DFT results

formula; space group; method; density of states within about 0.2 eV of the Fermi level [states/eV per atom]
Au3GaBi2; I4/mmm; HSE12s; 0.381
Co2ZrLaGe2; P-3m1, No. 164; DFT-PBEsol; 0.716